First-principles data

Th₂PoTe (space group Fm3̄m, #225) | r2SCAN+rVV10 | volumetric mass density 11.30 g/cm^3 | energy above the lowest-energy combination of other phases 8 meV atom⁻¹ | cohesive energy per atom 5.51 eV/atom | DOS(EF) 0.41 per eV per atom
NbBeSi (space group P4/nmm, #129) | DFT-r2SCAN | volumetric mass density 5.52 g/cm^3 | energy above the lowest-energy combination of other phases 109 meV atom⁻¹ | cohesive energy per atom 5.35 eV/atom | DOS(EF) 0.43 per eV per atom
BaSrCdSb2 (space group Cmc21) | r2SCAN+rVV10 | volumetric mass density 5.51 g/cm^3 | energy above the lowest-energy combination of other phases -28 meV atom⁻¹ | cohesive energy per atom 3.30 eV/atom
KBa₂H₂I₃ (space group I4mm, #107) | DFT-r2SCAN | volumetric mass density 4.15 g/cm^3 | energy above the lowest-energy combination of other phases 30 meV atom⁻¹ | cohesive energy per atom 3.15 eV/atom